At the r²SCAN+D4 level, C8H4Sb2 (space group No. 14) shows a computed band gap of 0.93 eV.
According to rVV10, C18H10F3NO6S4 (space group No. 2) has a computed band gap of 0.94 eV.